DFT results

r²SCAN+U predicts that CaNiScO4 [P21] has a net magnetic moment of 0.00 μB per atom.
r2SCAN meta-GGA gives GaMo3N5 [P31m] (remark: the magnetic order is undecided) a net magnetic moment of 0.01 μB per atom.
r2SCAN meta-GGA gives Cu2ZrO5 [P21/c] a net magnetic moment of 0.00 μB per atom.
r2SCAN meta-GGA gives trizinc bis(orthophosphate) [Fdd2] a net magnetic moment of 0.00 μB per atom.
r²SCAN+rVV10 gives GeSb2O7 [P-4m2] a net magnetic moment of 0.00 μB per atom.
r²SCAN+rVV10 gives La3NbS5 [R-3] a net magnetic moment of 0.00 μB per atom.
r2SCAN meta-GGA gives Cs36CrAg17Bi18 [P-1] (remark: the magnetic order is undecided) a net magnetic moment of 0.07 μB per atom.
r²SCAN+rVV10 predicts that LuAg3Br6 [P21/c] has a net magnetic moment of 0.00 μB per atom.